Simulation summary

Calculations on Sr3Ga4 in Immm with r2SCAN yield a Sr 4d PDOS at E_F (states/eV/Sr atom) of 0.48, a Ga 4s PDOS at E_F (states/eV/Ga atom) of 0.006 and a Ga 4p PDOS at E_F (states/eV/Ga atom) of 0.63.